r²SCAN+rVV10 gives the reaction Ge-S + H2O → Ge-OH + H-S of one molecule with one Ge-S bond in GeS2 glass (one site selected for a low-lying transition state and product, d(Ge–S) = 2.14 Å, ∠Ge–S–Ge = 100°, attacked Ge with 3 S neighbors, leaving S with 2 Ge) (remark: a learned potential made the glass) a ΔZPE of the pre-reaction complex (vs. free molecule + bare glass) of 0.06 eV.
r²SCAN-D4//ωB97X-D3(BJ) predicts that gaseous P4 (name: tetraphosphorus) (remark: this method's mean absolute error is over its lab check's limit) has an ionisation energy (vertical) of 9.65 eV.
transition-state theory on ωB97M-V//r²SCAN+rVV10 predicts that the reaction N-H* + Mo(MeCp)(CO)2(NO) → N-Mo(CO)2(NO)* + MeCpH (Mo(MeCp)(CO)2(NO) = dicarbonyl(methylcyclopentadienyl)(nitrosyl)molybdenum) at a full inhibitor layer of acetic acid (bound by AcOH + NH2* → C2H3O2* + NH3; 4.3 per nm²) on amorphous Si3N4 with surface densities of 4.3 NH2 and 4.3 NH per nm² (10 Pa gas pressure, 1.16 nm² cell) (remark: not checked against measurements; its edge-sharing tetrahedra may be unusually reactive; one patch of a glass that a learned potential made; the slab has a lower form; with estimated vibrations) has a log10 of the rate constant from the adsorbed state in s⁻¹ at 250 °C of -15.7.
BEEF-vdW on rescaled rev-vdW-DF2 geometries gives the Si-terminated C54-TiSi2(111) surface with one Si atom at 0.6 Å depth replaced by As (axis convention a < b < c) (remark: the same calculation in rev-vdW-DF2 missed its lab check on pure metals; the clean surface is partly reconstructed) a substitutional impurity formation energy (μ_As set by gaseous AsH3 minus 3/2 H2, μ_Si by bulk solid Si) of -1.27 eV and an energy change on moving the impurity to this site from an equivalent site 4.4 Å below the surface of -0.79 eV.
DFT (r2SCAN) gives a complex of a gallium monovacancy and an interstitial hydrogen atom in monoclinic IGZO in P2/m, monoclinic (ordered rows of Ga and Zn, defect charge -2, Cs point symmetry) a length of the defect's H-O bond of 0.984 Å, a d(H···O) from the defect H to the closest acceptor it faces of 2.069 Å and a total spin moment m_spin of 0 Bohr magnetons.
r²SCAN+rVV10 gives Cr-doped monoclinic Hf0.5Zr0.5O2 (P21/c) with Cr on 18.8% of cation sites and charge-compensating vacancies on 4.69% of O sites (zero pressure, one Hf13Zr13Cr6O61 SQS) (remark: the atoms moved further after the cell was relaxed, which leaves some stress) a mean Bader charge on Cr atoms of 1.86 e, a mean Bader charge on Hf atoms of 2.71 e, a mean Bader charge on Zr atoms of 2.68 e and a mean Bader charge on O atoms of -1.33 e.
transition-state theory on r²SCAN+rVV10 predicts that the reaction O-H* + HfCl4 → O-HfCl3* + HCl at a full inhibitor layer of aniline (bound by aniline + OH* → C6H6N* + H2O; 4.2 per nm²) on amorphous HfO2 with 6.7 OH per 100 Å² of surface (10 Pa gas pressure, 1.19 nm² cell) (remark: not checked against measurements; one patch of a glass that a learned potential made; with estimated vibrations) has a base-10 logarithm of the per-site net rate in s⁻¹ at 150 °C, assuming no competing reactions of -7.8, a base-10 logarithm of the per-site net rate in s⁻¹ at 250 °C, assuming no competing reactions of -6.7 and a base-10 logarithm of the per-site net rate in s⁻¹ at 350 °C, assuming no competing reactions of -6.0.
optB88-vdW on rev-vdW-DF2 geometries gives an ordered monolayer of the carboxylic acid C12H22O2 (R-COOH → RCOO* + ½ H2, R = undec-10-enyl) on clean Cu(111) single-crystal surface (molecules packed at 3.64 per nm², 1 to a cell) (remark: not checked against measurements) an average reaction energy per adsorbate (uncoated surface and gas as reference, negative = favourable) of -1.86 eV.